Calculated properties

Task: estimate the PBE0 result for Y₂BiO₃Cl₃ [P2₁/m].
Answer: total magnetic moment per atom 0.00 μB per atom

Q: What does r2SCAN+rVV10 give for the (0001) surface of Li₃Sb(OH)₆Cl₂ [R3̄m]?
A: The ionisation energy is 6.07 eV.

Task: estimate the r²SCAN result for SrAlSi5O2N7 [P1].
Answer: total magnetic moment per atom 0.00 μB per atom

Q: What does PBEsol give for Pt4Ag6F [P2/m]?
A: The calculated density is 13.76 g/cc and the N(E_F) is 0.37 per eV per atom.

Q: What does r²SCAN give for LiPt [Cmcm]?
A: The calculated density is 11.17 g/cc, the signed distance to the hull of all other phases (positive above) is 291 meV/atom, the E_coh is 3.98 eV atom⁻¹ and the N(E_F) is 0.66 per eV per atom.

Q: What does r2SCAN+rVV10 give for InAs3O9 [R-3m]?
A: The shear modulus is 78 GPa and the E-modulus is 200 GPa.

Task: estimate the r²SCAN result for TiIr₂ [Cmmm].
Answer: calculated density 16.49 g/cc, signed distance to the hull of all other phases (positive above) 1 meV/atom, E_coh 7.14 eV atom⁻¹ and N(E_F) 0.56 per eV per atom

Task: estimate the r²SCAN result for the (001) surface of MgZnSnO₄ [I4̄2d] (remark: may be polar).
Answer: surface energy γ 1.88 J/m^2

Q: What does r²SCAN give for the (001) surface of V₃Ag [P4/nmm]?
A: The surface energy γ is 1.05 J/m^2.

Q: What does r²SCAN give for the (101) surface of Y₂Si₂O₇ [P4₁2₁2]?
A: The surface energy γ is 1.31 J/m^2.

Q: What does HSE06 give for TlInSe₂ [R3̄m]?
A: The calculated energy gap is 0.43 eV.
In the lab, TlInSe2 (I4/mcm) shows a band gap of 1.22 eV (single crystal, 300 K, indirect).

Q: What does r²SCAN give for CsTh4IrSi11 [P-6m2]?
A: The volume is 25.5 A^3/atom.